DD-PBE0 on HSE06 geometries gives Al on B's site next to Be on B's site in h-BN (P63/mmc) (at the measured lattice, charge 0, spin 1/2, about C1 symmetry, nucleus: B with 3 N at 1.41 to 1.44 Å, 1.41 Å from the atom with the most spin) an a<sub>iso</sub>(¹¹B) of -24.5 MHz, a ¹¹B anisotropic hyperfine constant b (A∥ = a + 2b) of 3.56 MHz, an e²qQ/h for ¹¹B of 3.86 MHz and an integrated spin magnetization in the atom's Voronoi volume of -0.001 electrons.